formula & case & theory & remark & defect formation energy at the valence band maximum (q = +1) [eV] & formation energy for E$_F$ in the middle of the band gap [eV] \\
\hline
cadmium(II) telluride & I$_{Te}$ center, under the most favourable growth conditions for the dopant, Δμ_I = -1.06 eV and Δμ_Te = -1.03 eV relative to the elemental phases & r2SCAN+rVV10 with HSE06 band edges & not checked against measurements & -0.77 & 0.02 \\